* MgLaCu2Ga2 (P-3m1): PBEsol (remark: without LO-TO splitting) top zone-centre optical mode 259 cm⁻¹